First-principles data

With time-dependent r²SCAN, we obtain for In6YCa (space group #123) a main peak of electron energy loss by TDDFT of 12.1 eV. With HSE06, as a correction to r²SCAN, we obtain for In2Cu2TeS3 (110) (space group #5) (remark: from the mean of two faces 0.5 eV apart) an electron affinity by HSE06 of 4.50 eV and an ionisation energy by HSE06 at the most stable face of 5.66 eV. With DFT-r2SCAN, we obtain for OsSc16Bi15O48 (space group #1) a density of 7.37 g/cm³, an energy above competing phases of 66 meV/atom and a cohesive energy of 5.54 eV/atom. With DFT-HSE06, we obtain for MoCu6O8 (space group #200) a theoretical band gap of 2.41 eV. With DFT-r2SCAN, we obtain for η2-AlCu (space group #12) a root-mean-square Fermi velocity of 11.04 10⁵ m/s, a plasma frequency along a of 6.51 eV, a plasma frequency along b of 7.15 eV and a plasma frequency along c of 7.06 eV. Calculations on CrB-type YCo (space group Cmcm) with DFT-r2SCAN yield a shear modulus of 31 GPa and a Young's modulus of 81 GPa. Calculations on Ru3Ni3Ta2 (space group #187) with DFT-r2SCAN yield a formation energy of -0.24 eV/atom. With DFT-r2SCAN, we obtain for Ga2Si2O7 (space group P21/c) an electronic permittivity by r2SCAN of 3.05.